Computed values

compound; symmetry; functional; remark; total magnetic moment per atom [Bohr magnetons per atom]
SrNiO2; Fd-3m; r2SCAN+U; -; 0.50
stannite-type Cu2CdSnSe4; -; DFT (PBE); -; 0.00
PaPtGe; F-43m; DFT (r2SCAN); -; 0.30
U2SbTe; P4/mmm; DFT (PBE); -; 1.61
Te2Cl; C2/m; r2SCAN+D4; -; 0.00
TiVO4; I-4m2; DFT (r2SCAN); -; 0.17
Zr3V2GaAl3; P6_3/mcm; DFT (r2SCAN); -; 0.00
NaRh2Zn3; P6/mmm; DFT (r2SCAN); the magnetic order is undecided; 0.00
Tl2PtCl6; Fm-3m; HSEsol; -; 0.00
LiMn2Ge; Cmcm; DFT (r2SCAN); -; 0.00
lithiated spinel LiVO2; -; DFT (r2SCAN); -; 0.00
CsCu2I3; F-43m; r2SCAN+rVV10; -; 0.00
Lu5Hf2Bi5; P4/mmm; DFT (r2SCAN); -; 0.00
PbPtS3; Pnma; r2SCAN+rVV10; -; 0.00
Sc2Ir3Ge; P63/mmc; DFT (r2SCAN); -; 0.00
HfPt2Cu; I4/mmm; DFT (r2SCAN); -; 0.00